compound & space group & case & theory & remark & result \\
\hline
Bi4Si3O12 & I-43d & Ag substituting for Si, 1 in 6 & r2SCAN & - & substitutional energy 11.81 eV \\
CsRbNa4AsP & C2 & - & r²SCAN+D3(BJ) & doubtful: it includes the strain energy of another functional's geometry & mixing enthalpy with respect to Pmm2 CsRbNa$_4$As$_2$ and Pmm2 CsRbNa$_4$P$_2$ 0.054 meV atom⁻¹ \\
tetragonal Ca$_2$MgGa$_3$Al$_4$ & P$\bar{4}$m2, no. 115 & $\mathrm{B_{i}}^{0}$ center, 30-atom supercell & PBEsol & - & density of states within about 0.4 eV of the Fermi energy 0.310 states/eV per atom \\
Ga4Al3P7 & I-4m2 & Si substituting for P (site 3 of 4), 7.14% Si & LDA & - & calculated maximum bandgap in the neighbourhood of the Fermi energy 1.094 eV; calculated highest occupied to lowest unoccupied eigenvalue gap 0.000 eV \\
trigonal Li$_2$CrO$_2$F & P$\bar{3}$m1, no. 164 & $\mathrm{Hg_{Li}}$ center, 1/8 substitution & HSE06 & not the ground state & calculated highest occupied to lowest unoccupied eigenvalue gap 1.156 eV; net magnetic moment of the simulation cell (spin only) 13 μ_B; highest spin moment of any atom 2.642 μ_B \\
rhombohedral WTe$_3$O$_{12}$ & R$\bar{3}$, no. 148 & - & HSE06 & - & optical transition energy (median) 8.204 eV \\
trigonal La$_2$Fe$_3$ & P$\bar{3}$m1, no. 164 & - & LDA & - & density of states within about 0.2 eV of the Fermi energy 1.213 states/eV per atom; near-E$_F$ spin polarization 5.40 %; highest spin moment of any atom 1.494 μ_B \\
monoclinic Ga$_2$AlAsSb$_2$ & Pm, no. 6 & $\mathrm{Mg_{Ga}}$ center (site 1 of 4), 1/8 substitution & r2SCAN & - & substitutional energy 0.57 eV \\